Simulation summary

## LaYSiSe [R3m]
PBEsol results
calculated band gap: 0.00 eV

## Na2In2SeTe3 [C2]
PBEsol results
remark: without LO-TO splitting
highest zone-center phonon: 200 cm-1

## Pb2ClF5 [I4mm]
evGW0@PBEsol results
calculated band gap: 3.89 eV

## Ni3Ga [Pm-3m]
HSE06 results
remark: without LO-TO splitting
highest zone-center phonon: 290 cm-1

## Ta2NbC2 [C2/c]
r²SCAN+SOC results
density of states within about 0.2 eV of the Fermi level: 0.347 states/eV per atom

## Fe2CoMn2Ni [P4mm], at the lattice parameters of Fe2CoPt2Ni
r²SCAN+rVV10 results
magnetic moment: 2.63 μB/atom

## BaZn2As2 [P4/mmm]
r2SCAN results
remark: without LO-TO splitting
highest zone-center phonon: 177 cm-1

## Sc4Cu3Ru [Im-3m]
PBEsol results
formation energy: -0.34 eV/atom

## HfGaAl2 [Fmmm]
LDA results
calculated band gap: 0.00 eV

## ScYAl2N4 [P2/m]
HSE06 results
electron effective mass: 0.35 m_e

## Cs3RbPd2Te2Se2 [P1]
r2SCAN results
density: 5.243 g/cm³
mean distance to the nearest neighbour: 2.997 Å
lattice constant a: 7.056 Å
lattice constant b: 7.121 Å
lattice constant c: 7.931 Å
mean distance from Te to its 2 nearest neighbours: 2.658 Å

## Mo4Pt3Ag [Cmm2]
EAM (force field) results
shear modulus (Hill average): 26.57 GPa
Young's modulus (Hill average): 74.94 GPa
Poisson's ratio (Hill average): 0.410
longitudinal speed of sound in a polycrystal: 3.568 km/s
transverse speed of sound in a polycrystal: 1.391 km/s
elastic Debye temperature: 185.2 K

## MoWPt8 [P4/m]
MACE-MPA-0 (machine-learned potential) results
formation energy: -0.27 eV/atom

## In2GaAsBi2 [Imm2]
LDA results
formation energy: 0.00 eV/atom

## B4 magnesium sulfide, initial structure: wurtzite
r2SCAN results
bulk modulus: 61 GPa
lab value: MgS (Fm-3m): bulk modulus 78.9 GPa

## Sr2PbSiCl2 [C2/c]
LDA results
remark: doubtful: it includes the strain energy of another functional's geometry
energy of mixing from Sr3SiCl2 and Pb3SiCl2 in the Immm structure: -162.7 meV/atom

## HfZr2Pd [P4/mmm]
HSE06 results
lowest optical phonon at the zone centre (negative if imaginary): 83.26 cm⁻¹

## LaNiO4 [P-1], uniaxial [001] strain of +2%
PBEsol results
lattice constant a: 3.875 Å
lattice constant b: 3.936 Å
lattice constant c: 5.941 Å
density: 5.644 g/cm³
mean distance to the nearest neighbour: 1.779 Å
shortest distance from La to its first shell of neighbours: 2.416 Å

## Cd5STe4 [Imm2]
HSE06 results
calculated band gap: 1.33 eV

## Nb2H [C222]
vdW-DF-cx results
lowest optical phonon at the zone centre (negative if imaginary): 158.2 cm⁻¹

## Ti3NbC3N [Amm2]
OFR2 results
remark: doubtful: it includes the strain energy of another functional's geometry
formation energy: -1.21 eV/atom

## WNb5 [Cmmm]
PBEsol results
lowest optical phonon at the zone centre (negative if imaginary): 141.5 cm⁻¹

## CsLuO2 [P63/mmc], at the lattice parameters of RbLuO2
r2SCAN results
mean distance to the nearest neighbour: 2.410 Å
mean distance from the Cs site to its 6 nearest neighbours: 2.916 Å

## HfRhPtGa [I-4m2]
PET-OMat-S (machine-learned potential) results
volume: 16.0 Å³/atom